When WRuO4 in Cmmm (ε_biax = -2.4% in the (001) plane) is calculated with PBE, the maximum first-shell bond length around ruthenium is 2.028 Å and the lattice strain perpendicular to the (001) planes is 3.315 %.

When TaRuIrCo in Pmmm (under uniaxial strain of -0.8% in the [100] direction) is calculated with r²SCAN, the maximum first-shell bond length around ruthenium is 2.716 Å and the strain averaged over the two transverse directions is 0.308 %.

When Ru7Co in Amm2 (+0.5% uniaxial strain along [001]) is calculated with PBEsol, the maximum first-shell bond length around ruthenium is 2.713 Å and the strain averaged over the two transverse directions is -0.124 %.

When RuNiCu in Fmm2 (pressure: 15 GPa) is calculated with PBE, the maximum first-shell bond length around ruthenium is 3.031 Å and the (V − V0)/V0 is -6.296 %.

We ran r²SCAN on Na4RuPtSb4 in C2/m (+2.25% uniaxial strain along [010]) and found that its maximum first-shell bond length around ruthenium is 3.039 Å.

We ran PBEsol on marcasite-type ruthenium diantimonide and found that its maximum first-shell bond length around ruthenium is 2.646 Å.

When RuMnO4 in Pmmm (ε_biax = -3% in the (001) plane) is calculated with PBEsol, the maximum first-shell bond length around ruthenium is 1.943 Å and the lattice strain perpendicular to the (001) planes is 1.859 %.

When TiNbRu2 in Pmma (ε_biax = +1% in the (001) plane) is calculated with PBE, the maximum first-shell bond length around ruthenium is 3.110 Å and the lattice strain perpendicular to the (001) planes is -1.010 %.